DFT results

formula  case  method  remark  εr^S (static, mean)  εaa(0) at fixed strain, a being the long axis  constant-strain static dielectric constant, b-axis component  low-frequency dielectric constant along [001], the polar axis, at constant strain
polar orthorhombic (Pca21) Hf0.5Zr0.5O2 with Si on 6.25% of the cation sites  stress-free, one quasi-random Hf15Zr15Si2O64 cell  hybrid DFT (HSE06)  the polar phase is strongly distorted; the cell is held, and may deform if free  25.2  19.0  27.2  29.4
Hf0.5Zr0.5O2 in the polar orthorhombic Pca2_1 structure with Gd replacing 12.5% and Ce replacing 6.25% of the cations, charge-balanced by vacancies on 3.12% of the O sites  stress-free, one quasi-random Hf13Zr13Gd4Ce2O62 cell  r2SCAN+rVV10  the polar phase is strongly distorted; a more distorted form of the stress-free polar phase is lower; linear only in small fields  38.1  24.4  32.3  57.5